First-principles data

According to PET-OMat-S (machine-learned potential), Zn3Au2Sr2Si3 [#5] (remark: doubtful: the cell and its end members may not have kept one structure) has an energy of mixing from SrAuZn3 and SrAuSi3 in the I4mm structure of 28.48 meV/atom.